low-cristobalite SiO2(101) (single-silanol coverage: 4.9 nm⁻²), band of the symmetric Ga-C stretch of CH3 bonded to Ga (mixed with the Ga-O stretch of O bonded to Ga and Si; motion of the slab's own bonds; 2 modes per cell) at the reacting site after the step O-SiMe3* + GaMe3 → O-GaMe2* + SiMe4 (earlier: SiMe3(NMe2) binds at O-H and loses NMe2 as HNMe2), 1.6 nm² supercell by r²SCAN+rVV10 (remark: the product may have lower forms) => mean internuclear distance r of the bonds taking part in the stretch 1.947 Å, k_∥ (Cartesian, interatomic, along the bond) 12.8 eV/Å²